First-principles data

## ordered Mg0.2Cd0.8O (space group I-4, tetragonal)
hybrid DFT (HSE06) results
formation energy per atom: -1.34 eV/atom

## Ge4CuSSe4 (space group R3m, rhombohedral)
DFT (r2SCAN) results
remark: doubtful: it relaxed to a cell whose proportions differ from the given one's by over 8%
formation energy per atom: -0.17 eV/atom

## Zr3VCo2 (space group Fmm2)
hybrid DFT (HSE06) results
formation energy per atom: 0.11 eV/atom

## Rh6SnSb (space group Fm-3m)
DFT (r2SCAN) results
formation energy per atom: -0.25 eV/atom

## Ti2Ba3S7 (space group I4/mmm, tetragonal)
PET-OMat-S (machine-learned potential) results
formation energy per atom: -1.72 eV/atom

## Cr7V (space group I4/mmm, tetragonal)
r²SCAN+rVV10 results
remark: doubtful: a missing or small moment may come from starting with too little spin, or none
formation energy per atom: 0.17 eV/atom

## Li2LaBiTe4 (space group P2/m)
AM05 results
formation energy per atom: -0.91 eV/atom

## Sn2Cu2As3Sb (space group C2, monoclinic)
DFT (r2SCAN) results
formation energy per atom: -0.02 eV/atom

## TiAl (space group Cmme, orthorhombic)
DFT (PBEsol) results
remark: doubtful: it relaxed to a cell whose proportions differ from the given one's by over 8%
formation energy per atom: -0.19 eV/atom
lab value: TiAl (P4/mmm): formation enthalpy = -17.4 kcal/mol (298 K)

## Ba2Cu2CoO2Se2 (space group I4/mmm)
DFT (r2SCAN) results
remark: doubtful
formation energy per atom: -1.46 eV/atom

## Zn4RhSc (space group F-43m, cubic)
SevenNet-0 (machine-learned potential) results
formation energy per atom: -0.39 eV/atom

## AlNaSe2S (space group Cm, monoclinic)
SG4 results
formation energy per atom: -0.61 eV/atom

## Zn3CdMg2S6 (space group P3m1, trigonal)
MACE-MPA-0+D3(BJ) (machine-learned potential) results
formation energy per atom: -1.03 eV/atom

## RuNbZr (space group I4mm, tetragonal)
DFT (PBEsol) results
formation energy per atom: -0.32 eV/atom

## TaLi3SSe3 (space group R3m, rhombohedral)
MACE-MPA-0+D3(BJ) (machine-learned potential) results
formation energy per atom: -1.03 eV/atom

## W7Ir (space group C2/m)
AM05 results
remark: doubtful: it includes the strain energy of another functional's geometry
formation energy per atom: 0.08 eV/atom

## Co4Sc2BCSi2 (space group Amm2, orthorhombic)
BEEF-vdW results
formation energy per atom: -0.53 eV/atom

## In2SiS (space group I-42d)
mBEEF results
formation energy per atom: -0.20 eV/atom

## AgPtMg2 (space group Fm-3m, cubic)
r²SCAN+rVV10 results
formation energy per atom: -0.56 eV/atom

## Sn3Ag (space group R-3m, rhombohedral)
r²SCAN+D3(BJ)-ATM results
formation energy per atom: 0.16 eV/atom

## Mg3SrS4 (space group P4/mmm, tetragonal)
SCAN results
formation energy per atom: -1.75 eV/atom

## In3CuAgLa (space group P-6m2, hexagonal)
DFT (PBEsol) results
formation energy per atom: -0.27 eV/atom

## Pt3Na2Te4 (space group Fmmm, orthorhombic)
DFT (r2SCAN) results
formation energy per atom: -0.54 eV/atom

## PtLaGe2Si (space group I4mm, tetragonal)
SevenNet-l3i5 (machine-learned potential) results
formation energy per atom: -0.77 eV/atom